{"formula": "Ca5Al2Sb6", "sg": "Pbam", "xc": "r²SCAN", "computed minimum direct band gap [eV]": 0.39, "measured": "band gap = 0.5 eV"}
{"formula": "PdZnIn (130)", "sg": "Cmcm", "xc": "r²SCAN", "remark": "on (130), O next to In, H to Pd", "r²SCAN barrier height ΔE‡ for dissociating adsorbed H2O [eV]": 0.89, "energy barrier for dissociating gaseous H2O on the surface (r²SCAN) [eV]": 0.61, "transition-state (TS) energy for H2O splitting at the r2SCAN level [eV]": 0.613}
{"formula": "ordered Ge0.125Si0.875", "sg": "P-43m", "xc": "r²SCAN", "remark": "no self-trapped carrier was found", "self-trapping energy of the hole polaron [eV]": 0.00}
{"formula": "BaCuGa", "sg": "P213", "xc": "r²SCAN", "volumetric mass density [g cm⁻³]": 5.84, "formation energy with respect to competing phases [meV/atom]": -11, "crystal binding energy relative to isolated atoms [eV per atom]": 3.26, "N(EF) [per eV per atom]": 0.24}